DFT results

DFT-PBEsol run on MnGaAl2 [I4/mmm], (100) facet, film thickness 7.5 Å finished: net spin moment = 0.4 μB/atom